tetragonal ordered In0.8Al0.2N [I-4m2]
functional: DFT (r2SCAN)
magnetization M: 0.00 μB/atom

monoclinic BaSbTe3 (001) [P2_1/c]
functional: DFT (r2SCAN)
remark: perhaps lowered by a distortion
γ_surf: 0.23 J/m²

infinite-layer CaCuO2
functional: hybrid DFT (HSE06)
calculated minimum direct band gap: 3.08 eV
ρ_calc: 4.79 g/cc

tetragonal intermetallic VPd2Cu [I4/mmm]
functional: DFT (r2SCAN)
bulk modulus B: 173 GPa

monoclinic intermetallic HfFeCu2 [P2_1]
functional: DFT (r2SCAN)
ρ_calc: 10.89 g/cc
decomposition energy ΔEd (compound minus competing phases): 41 meV atom⁻¹
cohesion energy: 4.86 eV/atom
Fermi-level density of states: 0.53 per eV per atom

trigonal cobalt nickel carbide Co3Ni3C (0001) [P31m]
functional: DFT (PBEsol)
γ_surf: 2.34 J/m²

cubic NaLaMgWO6 [F-43m]
functional: DFT (r2SCAN)
modulus of elasticity in shear: 74.3 GPa
Young's modulus: 188 GPa

trigonal Mg9SiSb2N2 [P-3m1]
functional: hybrid DFT (HSE06)
calculated minimum direct band gap: 0.46 eV

orthorhombic intermetallic V8Cr4CoNi3 [Cmmm]
functional: DFT (r2SCAN)
bulk modulus B: 188 GPa

BeScON [Pca21], (100) surface
functional: DFT (r2SCAN)
ionization potential (IP): 4.93 eV

monoclinic sodium silver nickel fluoride Na2AgNiF6 [P2_1/c]
functional: DFT (r2SCAN)
heat of formation: -2.27 eV/atom

rhombohedral Rh(NO2)3 [R-3]
functional: r2SCANh
calculated minimum direct band gap: 3.18 eV
ρ_calc: 3.52 g/cc
decomposition energy ΔEd (compound minus competing phases): 26 meV atom⁻¹

AuReN2 [P63/mmc]
functional: DFT (r2SCAN)
heat of formation: -0.04 eV/atom

NbRhGe [Pnma]
functional: DFT (r2SCAN)
bulk modulus B: 221 GPa

ScGa5As [P2/m]
functional: DFT (r2SCAN)
heat of formation: -0.38 eV/atom

monoclinic nickel scandium telluride Ni2Sc2Te5 [Cm]
functional: r2SCAN+rVV10
heat of formation: -0.83 eV/atom

orthorhombic yttrium iron silicide Y2Fe3Si4 [Cmcm]
functional: DFT (r2SCAN)
heat of formation: -0.51 eV/atom

tetragonal LiSiBO4 [I-4]
functional: DFT (r2SCAN)
magnetization M: 0.00 μB/atom

hexagonal Hg3AsSe4I [P6_3mc]
functional: r2SCAN+rVV10
calculated minimum direct band gap: 1.59 eV

orthorhombic NO2 (001) [Pnma]
functional: r2SCAN+rVV10
ionization potential (IP): 6.80 eV

orthorhombic lanthanum magnesium gallium telluride LaMgGaTe4 [I222]
functional: r2SCAN+rVV10
ρ_calc: 5.58 g/cc
decomposition energy ΔEd (compound minus competing phases): 73 meV atom⁻¹
cohesion energy: 3.77 eV/atom

monoclinic titanium iridium fluoride TiIrF5 [C2/m]
functional: r2SCAN+U
heat of formation: -2.78 eV/atom

AgSbSe [P21/c]
functional: r2SCAN+rVV10
heat of formation: -0.09 eV/atom

rhombohedral Mo2(BO3)F3 [R32]
functional: DFT (r2SCAN)
heat of formation: -2.35 eV/atom

double perovskite Cs2InSbCl6
functional: HSEsol
atomic volume: 34.3 Å^3/atom

orthorhombic molybdenum telluride MoTe [Pnma]
functional: r2SCAN+rVV10
atomic volume: 19.7 Å^3/atom

orthorhombic Ca2Ga(CN2)2N [Cmc2_1]
functional: DFT (r2SCAN)
ρ_calc: 3.02 g/cc
decomposition energy ΔEd (compound minus competing phases): 57 meV atom⁻¹
cohesion energy: 5.51 eV/atom

tetragonal strontium cobalt niobium nitride Sr3CoNbN4 [P-42m]
functional: DFT (r2SCAN)
atomic volume: 18.9 Å^3/atom

triclinic gold chromium fluoride AuCrF7 [P-1]
functional: r2SCAN+U+rVV10
calculated minimum direct band gap: 1.22 eV

trigonal bismuth aluminum ruthenium telluride BiAlRuTe5 [P-3m1]
functional: r2SCAN+rVV10
atomic volume: 29.3 Å^3/atom

cubic intermetallic Nb3Ni [Pm-3n]
functional: anisotropic Eliashberg theory in r2SCAN
Tc within anisotropic Migdal-Eliashberg theory at the r2SCAN level: 10.8 K

rhombohedral scandium vanadium nitride ScVN2 [R-3m], double counting: following, bands: r2scan, kelvin: 600
functional: r2SCAN+DMFT at 600 K, paramagnetic
DMFT gap in the paramagnetic phase: 0.0 eV
max. long-lived local moment mz (DMFT, PM phase): 0.57 Bohr magnetons
maximum root-mean-square z component of the instantaneous local moment in DMFT: 1.81 Bohr magnetons